When Al2 Au1 Cu1 Te4 [Pmn21] is calculated with r²SCAN+rVV10, the main component Vzz of the EFG tensor at Cu is -1.17 ×10²¹ V/m², the EFG asymmetry parameter η at the Cu site is 0.59, the absolute value of the nuclear quadrupole coupling constant of copper is 6.21 MHz, the highest nuclear quadrupole resonance frequency of copper is 3.28 MHz, the main component Vzz of the EFG tensor at Al is 0.44 ×10²¹ V/m² and the EFG asymmetry parameter η at the Al site is 0.60. When Cu1 Fe1 S4 [P2/m] is calculated with r²SCAN, the main component Vzz of the EFG tensor at Cu is 0.54 ×10²¹ V/m², the EFG asymmetry parameter η at the Cu site is 0.84, the absolute value of the nuclear quadrupole coupling constant of copper is 2.86 MHz, the highest nuclear quadrupole resonance frequency of copper is 1.59 MHz, the main component Vzz of the EFG tensor at Fe is 1.20 ×10²¹ V/m² and the EFG asymmetry parameter η at the Fe site is 0.24. We ran r²SCAN on O1 Sb1 Sc4 Sn1 [Cmcm] and found that its main component Vzz of the EFG tensor at O is 3.72 ×10²¹ V/m², its EFG asymmetry parameter η at the O site is 0.00, its absolute value of the nuclear quadrupole coupling constant of oxygen is 2.30 MHz and its highest nuclear quadrupole resonance frequency of oxygen is 0.691 MHz. We ran r²SCAN on Ba3ZnAl4 [Pmmn] and found that its main component Vzz of the EFG tensor at Zn is 5.89 ×10²¹ V/m², its EFG asymmetry parameter η at the Zn site is 0.92, its absolute value of the nuclear quadrupole coupling constant of zinc is 17.4 MHz and its highest nuclear quadrupole resonance frequency of zinc is 4.65 MHz. When Li1 Na3 S6 Zr2 [C2/m] is calculated with r²SCAN, the main component Vzz of the EFG tensor at Li is 0.007 ×10²¹ V/m², the EFG asymmetry parameter η at the Li site is 0.24, the absolute value of the nuclear quadrupole coupling constant of lithium is 0.0066 MHz, the highest nuclear quadrupole resonance frequency of lithium is 0.0033 MHz, the main component Vzz of the EFG tensor at Zr is 0.147 ×10²¹ V/m² and the EFG asymmetry parameter η at the Zr site is 0.87. We ran r²SCAN on Al1 Pd1 Y2 [P4/mmm] and found that its main component Vzz of the EFG tensor at Al is 0.06 ×10²¹ V/m², its EFG asymmetry parameter η at the Al site is 0.00, its absolute value of the nuclear quadrupole coupling constant of aluminum is 0.224 MHz and its highest nuclear quadrupole resonance frequency of aluminum is 0.067 MHz. We ran r²SCAN on Ir7 Si1 [Fm-3m] and found that its main component Vzz of the EFG tensor at Si is 0.00 ×10²¹ V/m². When Ta1 V6 W5 [Immm] is calculated with r²SCAN, the main component Vzz of the EFG tensor at Ta is -2.42 ×10²¹ V/m², the EFG asymmetry parameter η at the Ta site is 0.89, the absolute value of the nuclear quadrupole coupling constant of tantalum is 185 MHz and the highest nuclear quadrupole resonance frequency of tantalum is 36.4 MHz. We ran r²SCAN on CuAuAl4 [P4/mmm] and found that its main component Vzz of the EFG tensor at Al is 0.64 ×10²¹ V/m², its EFG asymmetry parameter η at the Al site is 0.64, its absolute value of the nuclear quadrupole coupling constant of aluminum is 2.26 MHz and its highest nuclear quadrupole resonance frequency of aluminum is 0.634 MHz. When Ag2 Cl6 Na1 Pu1 [R-3] is calculated with r²SCAN+U, the main component Vzz of the EFG tensor at Cl is 4.62 ×10²¹ V/m², the EFG asymmetry parameter η at the Cl site is 0.11, the absolute value of the nuclear quadrupole coupling constant of chlorine is 9.12 MHz and the highest nuclear quadrupole resonance frequency of chlorine is 4.57 MHz. When B2 Ga1 Nb5 [I4/mcm] is calculated with r²SCAN, the main component Vzz of the EFG tensor at Ga is 0.99 ×10²¹ V/m², the EFG asymmetry parameter η at the Ga site is 0.00, the absolute value of the nuclear quadrupole coupling constant of gallium is 4.11 MHz, the highest nuclear quadrupole resonance frequency of gallium is 2.06 MHz, the main component Vzz of the EFG tensor at B is 0.58 ×10²¹ V/m² and the EFG asymmetry parameter η at the B site is 0.18. When Cl2 Gd1 La1 O2 [P4mm] is calculated with r²SCAN, the main component Vzz of the EFG tensor at La is 2.71 ×10²¹ V/m², the EFG asymmetry parameter η at the La site is 0.00, the absolute value of the nuclear quadrupole coupling constant of lanthanum is 13.5 MHz, the highest nuclear quadrupole resonance frequency of lanthanum is 2.89 MHz, the main component Vzz of the EFG tensor at Gd is 14.5 ×10²¹ V/m² and the EFG asymmetry parameter η at the Gd site is 0.00. We ran r²SCAN+rVV10 on Ac2 Li3 Se6 Y1 [C2/m] and found that its main component Vzz of the EFG tensor at Y is -1.62 ×10²¹ V/m², its EFG asymmetry parameter η at the Y site is 0.75, its main component Vzz of the EFG tensor at Ac is -11.6 ×10²¹ V/m² and its EFG asymmetry parameter η at the Ac site is 0.67. We ran r²SCAN+rVV10 on AuBr [P42/ncm] and found that its main component Vzz of the EFG tensor at Br is -39.9 ×10²¹ V/m², its EFG asymmetry parameter η at the Br site is 0.68, its absolute value of the nuclear quadrupole coupling constant of bromine is 298 MHz and its highest nuclear quadrupole resonance frequency of bromine is 160 MHz. When Au6 Cu2 In1 [C2/m] is calculated with r²SCAN, the main component Vzz of the EFG tensor at Cu is 0.99 ×10²¹ V/m², the EFG asymmetry parameter η at the Cu site is 0.54, the absolute value of the nuclear quadrupole coupling constant of copper is 5.25 MHz, the highest nuclear quadrupole resonance frequency of copper is 2.75 MHz, the main component Vzz of the EFG tensor at In is 4.61 ×10²¹ V/m² and the EFG asymmetry parameter η at the In site is 0.99. When Al1 Ca1 Pt1 Sr1 [R3m] is calculated with r²SCAN+rVV10, the main component Vzz of the EFG tensor at Sr is -1.72 ×10²¹ V/m², the EFG asymmetry parameter η at the Sr site is 0.00, the absolute value of the nuclear quadrupole coupling constant of strontium is 12.7 MHz, the highest nuclear quadrupole resonance frequency of strontium is 2.11 MHz, the main component Vzz of the EFG tensor at Ca is 0.44 ×10²¹ V/m² and the EFG asymmetry parameter η at the Ca site is 0.00.